Calculated properties

| Compound | System | Method | Remark | Result |
|---|---|---|---|---|
| dissociation of [Ta(O2)(OH)4(H2O)]⁻ into [Ta(O2)(OH)5]²⁻ and H⁺ in water | ligand, in any protonation state: peroxide | ωB97M-V/SMD//B3LYP-D4 with 12 explicit outer waters | this method missed its lab check; the method's mean absolute error on like measurements is 1.6 log units | −log K_a at 25 °C 5.4; standard Gibbs free energy of reaction at 25 °C 30.8 kJ mol⁻¹ |
| the aqueous equilibrium [MoOF(OH)2(H2O)2] ⇌ [MoOF(OH)3]⁻ + H2O + H⁺ | - | PBE0-D3(BJ)/SMD//B3LYP-D4 with no outer waters and a literature proton hydration energy | the same calculation in ωB97M-V/SMD missed its lab check; the method's mean absolute error on like measurements is 4.1 log units | −log K_a at 25 °C 0.8 |
| reaction [FeF3(H2O)3](aq) ⇌ [FeF3(OH)(H2O)2]⁻(aq) + H⁺(aq) | - | ωB97M-V/C-PCM//B3LYP-D4 with no outer waters and a literature proton hydration energy | the same calculation in ωB97M-V/SMD missed its lab check | −log K_a at 25 °C 4.7 |
| loss of H⁺ and H2O from the neutral complex [NbO(H2PO4)(OH)2(H2O)2] to form [NbO(HPO4)(OH)2(H2O)]⁻ in water | ligand, in any protonation state: phosphate | DLPNO-CCSD(T)/CBS//B3LYP-D4 plus ωB97M-V/SMD solvation with no outer waters and a literature proton hydration energy | the same calculation in ωB97M-V/SMD missed its lab check; the method's mean absolute error on like measurements is 4.4 log units | −log K_a at 25 °C 0.6 |
| reaction [Zr(H3SiO4)(OH)3(H2O)2](aq) ⇌ [Zr(H3SiO4)(OH)4(H2O)]⁻(aq) + H⁺(aq) | ligand, in any protonation state: silicate | ωB97M-V/SMD//B3LYP-D4 with 12 explicit outer waters | this method missed its lab check; the method's mean absolute error on like measurements is 1.6 log units | −log K_a at 25 °C 10.6; standard Gibbs free energy of reaction at 25 °C 60.5 kJ mol⁻¹ |
| acid dissociation [Co(H2PO4)(H2O)5]⁺ ⇌ [Co(HPO4)(H2O)5] + H⁺ in water | ligand, in any protonation state: phosphate | PBE0-D3(BJ)/SMD//B3LYP-D4 with no outer waters and a literature proton hydration energy | the same calculation in ωB97M-V/SMD missed its lab check; the method's mean absolute error on like measurements is 4.1 log units; a structure keeps a stray imaginary mode | −log K_a at 25 °C 5.4 |
| reaction [MnO3(OH)](aq) ⇌ [MnO4]⁻(aq) + H⁺(aq) | - | DLPNO-CCSD(T)/CBS//B3LYP-D4 plus ωB97M-V/SMD solvation with no outer waters and a literature proton hydration energy | the same calculation in ωB97M-V/SMD missed its lab check; the method's mean absolute error on like measurements is 4.4 log units; a large T1 diagnostic | −log K_a at 25 °C -2.0 |
| reversible dissociation of C5H2F6O2(aq) to C5HF6O2⁻(aq) and H⁺(aq) | ligand, in any protonation state: hexafluoroacetylacetonate | LC-ωPBE-D3(BJ)/SMD//B3LYP-D4 with no outer waters and a literature proton hydration energy | the same calculation in ωB97M-V/SMD missed its lab check; the method's mean absolute error on like measurements is 3.8 log units | −log K_a at 25 °C 2.3 |